According to harmonic transition-state theory on optB88-vdW//rev-vdW-DF2, the reaction Ru(dmpd)2* + H* → Ru(dmpd)* + Hdmpd* on Ru(0001) (Hdmpd: 2,4-dimethyl-1,3-pentadiene, dmpd: 2,4-dimethylpentadienyl) (remark: the same calculation in rev-vdW-DF2 missed its lab check on barriers; the saddle is only one stage's, and another may be higher; DFT didn't follow the whole path) has a log10 of the forward rate constant in s⁻¹ at 200 °C, per site at unit coverages of 3.6, a log10 of the forward rate constant in s⁻¹ at 300 °C, per site at unit coverages of 5.3, a log10 of the forward rate constant in s⁻¹ at 400 °C, per site at unit coverages of 6.5 and a base-10 logarithm of the per-site reverse rate constant in s⁻¹ at 300 °C and unit coverages of -17.9. At the transition-state theory on rev-vdW-DF2//r2SCAN+rVV10 level, the reaction O-[C6H11]* + MoCl5 → O-MoCl4* + [C6H11]Cl at a full inhibitor layer of 3-hexyne (bound by hexyne + H* → C6H11*; 2.7 per nm²), less one molecule per cell, on amorphous TiO2 with 4.1 OH per nm² (1.46 nm² cell, gas at 10 Pa) (remark: not checked against measurements; an unconfirmed saddle; one patch of a glass that a learned potential made; the separated products may be too high; with estimated vibrations) shows a log10 of the net rate per site in s⁻¹ at 250 °C, ignoring competing reactions of -4.1, a log10 of the net rate per site in s⁻¹ at 400 °C, ignoring competing reactions of -3.5 and a log10 of the net rate per site in s⁻¹ at 550 °C, ignoring competing reactions of -3.1. At the rev-vdW-DF2 level, the elementary step Ru(PF3)4* + * → Ru(PF3)3* + PF3* on Al-terminated RuAl(100) shows a TS Ru···P distance (bond cleavage) of 2.88 Å, a magnitude of the TS imaginary frequency with the slab atoms held fixed of 156 cm-1, a net Bader charge on the adsorbate in the activated complex of -2.19 e and a ZPE correction to Ea,fwd of -0.03 eV. At the optB88-vdW//rev-vdW-DF2 level, the reaction CH3CO* → CH3* + CO* on Ni-terminated δ-Ni2Si(100) (axes b < a < c) (remark: the same calculation in rev-vdW-DF2 missed its lab check) shows an Ea from the adsorbed reactant of 0.95 eV. According to DFT-r2SCAN, the carbon–nitrogen complex (CO–NO) in monoclinic hafnia (space group No. 14) (charge +1, on the O site with 3 Hf at 2.04 to 2.14 Å) (remark: such values missed their lab check) has a defect-induced change in the 1s binding energy of one oxygen atom 3.3 Å from the center of the defect (initial-state model, relative to the perfect crystal) of 0.56 eV, a defect-induced change in the 1s binding energy of one oxygen atom 3.5 Å from the center of the defect (initial-state model, relative to the perfect crystal) of 0.21 eV, a defect-induced change in the 1s binding energy of one oxygen atom 3.6 Å from the center of the defect (initial-state model, relative to the perfect crystal) of 0.30 eV, a defect-induced change in the 1s binding energy of one oxygen atom 3.9 Å from the center of the defect (initial-state model, relative to the perfect crystal) of 0.38 eV and a defect-induced change in the 1s binding energy of one oxygen atom 4.3 Å from the center of the defect (initial-state model, relative to the perfect crystal) of 0.39 eV. At the CCSD(T)//PBE0-D3(BJ) level, the gas-phase reaction Zr(iPr)(NMe2)3 → ZrH(NMe2)3 + propene (remark: not checked against measurements) shows an enthalpy of activation at 298 K (one step) of 126.1 kJ mol⁻¹. According to DFT-HSE06, an interstitial O2 molecule in amorphous In-Zn oxide (In:Zn = 1:3) (at a site beside a void where it rests at charge -1 as a superoxide ion, with O bonded to Zn at 2.15 Å, Zn at 2.31 Å, and O bonded to Zn at 2.06 Å, Zn at 2.21 Å, Fermi level at the conduction band minimum, against O2 gas) (remark: a learned potential made the glass; not checked against measurements, and a related check on crystals missed; without dispersion; one site in one model) has a defect formation energy, q = -1 of 0.63 eV and a defect formation energy, q = -2 of 0.33 eV. At the DFT-PBEsol level, the polar Pca2₁ phase of ZrO2 with 6.25 cat.% Al and compensating vacancies on 1.56% of O sites ((001) film at -2% biaxial strain, one quasi-random Zr30Al2O63 cell, uniform polarization reversal through the tetragonal structure) (remark: not checked against measurements) shows a polarisation switching barrier of 46.5 meV per formula unit, an energy of the polarization-reversed state with respect to the starting state, for a fixed dopant arrangement of 40.8 meV per formula unit and a spontaneous polarization Ps (half the switched charge along c) of 50.9 μC/cm². At the optB88-vdW//rev-vdW-DF2 level, *CCN → *C2 + *N on C54-TiSi2(111) (Si-terminated) (remark: the same calculation in rev-vdW-DF2 missed its lab check; the surface itself rearranges; a much lower path may exist) shows an Ea from the adsorbed reactant of 1.23 eV. According to ωB97M-V//ωB97X-D3(BJ), the gas-phase dissociation SeMe(vinyl)⁺ → SeMe⁺ + C2H3 (remark: not checked against measurements) has a fragmentation energy at 0 K of 3.91 eV. According to RPBE-D3//r2SCAN+rVV10, pyridine adsorbed on bare α-Al2O3(0001) (coverage 0.73 per nm², intact) has an Ead (negative values indicate attraction to the surface) of -1.82 eV. At the HISS level, V_O near the interfaces of SiO2 on polar-terminated GaN (0.7 Å into the amorphous SiO2 from interface 1, the Ga face, (0001), of GaN against SiO2, total charge +2, reaction: H in the O vacancy + H on a nearby anion → the vacancy + H2) (remark: one path at one site in one model; the reactants have a lower arrangement; not checked against measurements) shows a forward reaction barrier of 1.79 eV and a reaction energy of 0.71 eV. At the PBE0-D3(BJ)//ωB97X-D3(BJ) level, gaseous ZrCl2(NMe2)⁻ (singlet, anion of: dichloro(dimethylamido)zirconium) shows an electronic energy of the triplet state with respect to the singlet state of 0.07 eV. At the r2SCAN on HSE06 geometries level, a vacant gallium site (VGa) in beta-gallium(III) oxide (charge -2, spin 1/2, on the Ga site with 4 O at a mean 1.84 Å, about Cs symmetry, nucleus: Ga with 6 O at 1.92 to 2.05 Å, part of the defect, 3.64 Å from the atom with the most spin) (remark: the state is in doubt; the isotropic part lacks core polarization; in a test radical the isotropic part was over 25% off the all-electron value) shows an isotropic hyperfine parameter a(⁶⁹Ga) of -3.14 MHz and an axial hyperfine coupling constant b of ⁶⁹Ga (with A∥ = a + 2b) of 0.42 MHz. According to PBE0-D3(BJ)//ωB97X-D3(BJ), the gas-phase dissociative electron attachment e⁻ + SeMe → Se⁻ + CH3 (remark: not checked against measurements) has a thermodynamic threshold (T = 0 K) of 0.74 eV. According to DFT-r2SCAN, Si-doped polar orthorhombic (Pca2_1) HfO2 with Si on 6.25% of cation sites, the dopants filling adjacent cation planes normal to the polar phase's c axis in turn (stress-free, Hf30Si2O64 cell, uniform polarization reversal with the polar and spacer layers swapping roles) (remark: the same calculation in r2SCAN+rVV10 missed its lab check; another path to the same state is lower; real films switch at far lower fields) has an Ec (intrinsic, max. path slope, forward) of 10.3 MV/cm and an ideal coercive field from the steepest point of the switching energy profile, backward of 14.3 MV/cm.